Simulation summary

Q: What does r2SCAN+rVV10 give for monoclinic C4H5EuN2O7S (space group P21/c, No. 14)?
A: The field gradient Vzz (S) is 2.02 ×10²¹ V/m², the field gradient's asymmetry (S) is 0.90, the quadrupole coupling size (S) is 3.38 MHz and the highest NQR line (S) is 1.91 MHz.

Task: estimate the DFT-r2SCAN result for hexagonal AgNbSe2 (space group P63/mmc, No. 194).
Answer: field gradient Vzz (Se) 8.37 ×10²¹ V/m² and field gradient's asymmetry (Se) 0.00

Task: estimate the DFT-r2SCAN result for tetragonal MgMnIr2 (space group P4/mmm, No. 123).
Answer: field gradient Vzz (Mg) -0.04 ×10²¹ V/m², field gradient Vzz (Mn) -1.04 ×10²¹ V/m², field gradient's asymmetry (Mn) 0.25, quadrupole coupling size (Mn) 8.30 MHz and highest NQR line (Mn) 2.46 MHz

Task: estimate the r2SCAN+rVV10 result for monoclinic Ca5MgCl12 (space group C2/m, No. 12).
Answer: field gradient Vzz (Mg) 0.39 ×10²¹ V/m², field gradient's asymmetry (Mg) 0.01, quadrupole coupling size (Mg) 1.89 MHz and highest NQR line (Mg) 0.568 MHz

Task: estimate the r2SCAN+rVV10 result for cubic Cs3SbS3 (space group P213, No. 198).
Answer: field gradient Vzz (Sb) -26.3 ×10²¹ V/m², field gradient's asymmetry (Sb) 0.00, quadrupole coupling size (Sb) 345 MHz, highest NQR line (Sb) 104 MHz, field gradient Vzz (S) 14.8 ×10²¹ V/m² and field gradient's asymmetry (S) 0.11

Q: What does DFT-r2SCAN give for monoclinic Ni2Au2Zn3 (space group C2/m, No. 12)?
A: The field gradient Vzz (Ni) is -0.76 ×10²¹ V/m², the field gradient's asymmetry (Ni) is 0.43, the quadrupole coupling size (Ni) is 2.98 MHz and the highest NQR line (Ni) is 1.54 MHz.

Q: What does DFT-r2SCAN give for tetragonal Rh2ZnSn2 (space group P4/mbm, No. 127)?
A: The field gradient Vzz (Rh) is -3.28 ×10²¹ V/m², the field gradient's asymmetry (Rh) is 0.40, the field gradient Vzz (Zn) is 9.77 ×10²¹ V/m², the field gradient's asymmetry (Zn) is 0.00, the quadrupole coupling size (Zn) is 28.8 MHz and the highest NQR line (Zn) is 8.65 MHz.

Q: What does DFT-r2SCAN give for tetragonal CaAg2Al2 (space group P4/nmm, No. 129)?
A: The field gradient Vzz (Ca) is 0.99 ×10²¹ V/m², the field gradient's asymmetry (Ca) is 0.00, the quadrupole coupling size (Ca) is 0.974 MHz and the highest NQR line (Ca) is 0.209 MHz.